According to rev-vdW-DF2, CH$_2$NH* → CHNH* + H* on Si-terminated TiSi(210) (b < c < a) (remark: not checked against measurements) has a reaction energy with each species adsorbed separately of 0.13 eV. According to a collision-limit estimate on ωB97M(2)//PBE0-D3(BJ), the gas-phase reaction W(CO)5(NMe3) → W(CO)5 + NMe3 (remark: not checked against measurements) has an upper-bound log10 k(p→∞) at 200 °C, with k in s⁻¹ of 1.7, an upper-bound log10 k(p→∞) at 300 °C, with k in s⁻¹ of 4.8 and an upper-bound log10 k(p→∞) at 400 °C, with k in s⁻¹ of 7.0. At the r2SCAN+rVV10 level, α-quartz SiO$_2$(0001) with 9.7 geminal silanols per nm², after replacing 6.3 OH per nm² by Cl (lateral cell area of 1.44 nm²) shows an E$_v$ of the slab relative to E$_{vac}$ of -8.21 eV and a vacuum-aligned CBM energy of the slab of -2.28 eV. According to PBE0-D3(BJ)//ωB97X-D3(BJ), the gas-phase dissociative electron attachment e⁻ + V(OMe)2 → V(OMe) + OCH3⁻ (remark: not checked against measurements) has a thermodynamic energy threshold E$_{thr}$ at 0 K of 3.23 eV. At the transition-state theory with Eckart tunneling on r2SCAN-D4//ωB97X-D3(BJ) level, the gas-phase abstraction Ru(Me-amd)2(CO)2 + H → Ru(CH3NC(CH2)NCH3)(Me-amd)(CO)2 + H2 (Me-amd: N,N'-dimethylacetamidinate) (remark: not checked against measurements) shows a log10 of the bimolecular rate constant in cm³/(molecule·s) at 100 °C (high-pressure limit) of -11.4, a log10 of the bimolecular rate constant in cm³/(molecule·s) at 200 °C (high-pressure limit) of -11.3, a log10 of the bimolecular rate constant in cm³/(molecule·s) at 300 °C (high-pressure limit) of -11.2 and a log10 of the bimolecular rate constant in cm³/(molecule·s) at 400 °C (high-pressure limit) of -11.1. At the r2SCAN meta-GGA level, a free-standing 0.71 nm thick (111) film of Al$_3$Sc (Pm$\bar{3}$m) (slab of 3 atomic layers, ordered F adlayer (3.5 atoms/nm²) on the top surface, 300 K, transport along [1$\bar{2}$1]) (remark: not checked against measurements) shows a ballistic conductance per unit width for a Fermi level shift of -0.2 eV of 3.14 G₀/nm, a ballistic conductance per unit width for a Fermi level shift of -0.1 eV of 2.45 G₀/nm, a ballistic conductance per unit width for a Fermi level shift of +0.1 eV of 3.42 G₀/nm and a ballistic conductance per unit width for a Fermi level shift of +0.2 eV of 3.65 G₀/nm. At the HSE06 on r2SCAN geometries level, interstitial K in amorphous TiSi$_2$O$_6$ (in charge state +1, E$_F$ = (E$_{VBM}$ + E$_{CBM}$)/2, averaged over the most favourable site per cell) (remark: not checked against measurements; a learned potential made the glass) shows a dissolution energy with respect to a free K atom of -4.33 eV. According to r2SCAN on HSE06 geometries, $\mathrm{Ru_{Zn}}$ in ZnO (charge +3, spin 1/2, about Cs symmetry, nucleus: O with 4 Zn at 1.93 to 1.99 Å, 3.95 Å from the atom with the most spin, mean of 2 alike) has an eQV_zz/h at the ¹⁷O nucleus of 0.41 MHz and an integrated spin magnetization in the atom's Voronoi volume of 0.009 electrons.